ordered SnSe₀.₅Te₀.₅ (Pmn2₁), +2.4% uniaxial strain along [100], other dimensions held by rev-vdW-DF2 → hole effective mass (harmonic mean over directions) 0.254 m₀, E_strain 3.183 meV/atom, stress along the uniaxial loading direction (positive for tension) 1.420 GPa
LiLuNiGe (F4̄3m) by r2SCAN meta-GGA → hole effective mass (harmonic mean over directions) 0.271 m₀
Al₇P₂Bi₃Sb₂ (Cm) by r2SCAN meta-GGA → hole effective mass (harmonic mean over directions) 0.244 m₀
thallium(I) nitrite (P3₁21), -2.4% biaxial strain in the (0001) plane by optB88-vdW (remark: doubtful) → hole effective mass (harmonic mean over directions) 2.875 m₀
K₂TeCl₄Br₂ (I4/mmm) by vdW-DF3-opt1 → hole effective mass (harmonic mean over directions) 1.207 m₀
CO2 (P42/mnm), at 4 GPa by MVS (remark: doubtful) → hole effective mass (harmonic mean over directions) 2.328 m₀
ordered Zr₀.₇₅Ti₀.₂₅O₂ (P4̄3m) by r2SCAN+rVV10 (remark: doubtful) → hole effective mass (harmonic mean over directions) 2.353 m₀
AlPS₂Se₂ (P1) by r2SCAN meta-GGA → hole effective mass (harmonic mean over directions) 0.955 m₀, shear modulus (VRH average) 16.28 GPa, VRH-averaged elastic modulus E 39.91 GPa, Poisson's ratio νH in the Hill approximation 0.226, speed of sound (longitudinal, polycrystalline) 3.839 km/s
CuAgSbO3 (Pc) by r2SCAN meta-GGA (remark: doubtful) → hole effective mass (harmonic mean over directions) 3.885 m₀
Sr3Sb2O8 (R-3m) by mBJ → hole effective mass (harmonic mean over directions) 4.029 m₀
C₉H₇P₃ (P1̄), +2% biaxial strain in the (001) plane by r2SCAN+D3(BJ) → hole effective mass (harmonic mean over directions) 2.137 m₀, E_strain 0.435 meV/atom, average in-plane stress (σxx + σyy)/2 (tensile > 0) 0.262 GPa
lead tetroxide (Pbam) by DFT (PBEsol) → hole effective mass (harmonic mean over directions) 0.429 m₀
R-niobia (C2/m), +2% biaxial strain in the (010) plane, other dimensions held by r2SCAN meta-GGA → hole effective mass (harmonic mean over directions) 1.996 m₀, E_strain 10.67 meV/atom, average in-plane stress (σxx + σyy)/2 (tensile > 0) 6.109 GPa
CaIrO3-type magnesium metagermanate, +1% biaxial strain in the (001) plane, other dimensions held by optB88-vdW (remark: doubtful) → hole effective mass (harmonic mean over directions) 1.701 m₀
Ge4H8N2S2 (C2/c) by optB88-vdW → hole effective mass (harmonic mean over directions) 2.628 m₀
Ti₂NbVO₈F₂ (Cm) by r2SCAN meta-GGA (remark: doubtful) → hole effective mass (harmonic mean over directions) 3.698 m₀
Au₂CdGeS₃Se (Cm) by r2SCAN meta-GGA (remark: doubtful: two programs disagree under PBEsol) → hole effective mass (harmonic mean over directions) 0.454 m₀
C₄Br₄S₃ (P1̄), +1.5% biaxial strain in the (010) plane by rVV10 (remark: doubtful) → hole effective mass (harmonic mean over directions) 2.427 m₀
CeNF (R3̄m), +1.8% shear strain between [1-100] and [0001] by r2SCAN meta-GGA (remark: doubtful) → hole effective mass (harmonic mean over directions) 1.444 m₀
Ga₄Al₄P₅As₃ (P3m1) by r2SCAN meta-GGA → hole effective mass (harmonic mean over directions) 0.314 m₀
Cs₂ScAlC₄O₁₂ (P1̄) by r2SCAN meta-GGA (remark: doubtful) → hole effective mass (harmonic mean over directions) 3.906 m₀
LuGa2Al4P7 (Imm2), at 2 GPa by r2SCAN meta-GGA → hole effective mass (harmonic mean over directions) 0.521 m₀
C₃H₅NTe₂ (P1̄) by TASK (remark: doubtful) → hole effective mass (harmonic mean over directions) 2.248 m₀
Mg₂Cd₈S₆TeSe₃ (Pm) by r2SCAN meta-GGA → hole effective mass (harmonic mean over directions) 0.533 m₀
YHCl₂ (P6₃/mmc), +0.5% uniaxial strain along [1-100] by r2SCAN+D3(BJ) → hole effective mass (harmonic mean over directions) 2.044 m₀, E_strain 0.165 meV/atom, stress along the uniaxial loading direction (positive for tension) 0.538 GPa
SrSb₄O₆Br₂ (I4/mmm) by r2SCAN meta-GGA → hole effective mass (harmonic mean over directions) 1.080 m₀
CuPS3 (P42/mnm) by r2SCAN meta-GGA → hole effective mass (harmonic mean over directions) 1.306 m₀
CsNa₂SbSe₄ (I4̄2m), +1.6% uniaxial strain along [100] by mBEEF → hole effective mass (harmonic mean over directions) 3.342 m₀, E_strain 0.528 meV/atom, stress along the uniaxial loading direction (positive for tension) 0.370 GPa
tricalcium aluminate (I4/mmm) by DFT (PBEsol) → hole effective mass (harmonic mean over directions) 1.011 m₀, shear modulus (VRH average) 74.94 GPa, VRH-averaged elastic modulus E 191.6 GPa, elastic tensor component C11 221.3 GPa, elastic tensor component C12 167.8 GPa [measured: Ca3Al2O6 (Pa-3): Young's modulus = 145 GPa]
YSc₂AlN₄ (C2/m), +1% biaxial strain in the (010) plane by r2SCAN meta-GGA → hole effective mass (harmonic mean over directions) 0.418 m₀, E_strain 2.927 meV/atom, average in-plane stress (σxx + σyy)/2 (tensile > 0) 4.274 GPa
C₁₆H₁₀HgN₄O₂ (P1̄), at 2 GPa by r2SCAN+D3(BJ) → hole effective mass (harmonic mean over directions) 1.393 m₀
C₈H₉NSe (P1̄), -0.75% biaxial strain in the (001) plane by HSEsol (remark: doubtful) → hole effective mass (harmonic mean over directions) 1.569 m₀